Relaxed structures from a DFT study of the aqueous oxidation of the Si-H bond of Si-H at a corner of a ten-atom cage cut from silicon and capped with H, as on a (111) face (a cluster model of silicon) by peracetic acid; 3 further explicit waters

They can include metastable forms and fragments. Learned potentials proposed many of the starting structures.

An intermediate (2 C, 26 H, 6 O and 10 Si atoms, singlet), relaxed in B3LYP-D4 in a continuum of water:
44
pbc="F F F"
Si 4.221 -0.326 1.298
Si 2.957 -0.165 -0.671
Si 2.398 2.074 -1.09
Si 1.321 3.014 0.77
Si 2.639 2.741 2.691
Si 2.902 0.443 3.078
Si 0.798 -0.621 3.052
Si -0.553 -0.394 1.014
H -1.669 -1.225 1.577
Si 1.02 -1.459 -0.369
Si -0.734 1.944 1.156
O -1.899 -0.392 -0.546
O -1.379 0.355 -1.657
C -1.553 -0.226 -2.839
C -0.874 0.539 -3.933
O -2.175 -1.269 -3.013
O -4.524 -0.25 -0.256
O -3.96 -2.407 -1.495
O -2.764 -3.681 0.397
H 4.613 -1.75 1.5
H 5.48 0.468 1.191
H 3.742 -0.699 -1.824
H 3.636 2.848 -1.396
H 1.516 2.163 -2.287
H 1.09 4.468 0.516
H 1.953 3.4 3.839
H 3.963 3.406 2.526
H 3.647 0.245 4.359
H 1.082 -2.057 3.385
H 0.086 -0.099 4.265
H 0.496 -1.847 -1.708
H 1.44 -2.729 0.297
H -1.756 2.525 0.24
H -1.158 2.302 2.542
H -3.22 -2.004 -2.061
H -0.583 1.545 -3.608
H 0.032 -0.021 -4.218
H -1.538 0.587 -4.807
H -3.541 -0.08 -0.322
H -4.95 0.434 -0.796
H -3.49 -2.958 -0.768
H -4.352 -1.587 -1.009
H -2.059 -4.266 0.076
H -2.303 -2.99 0.906
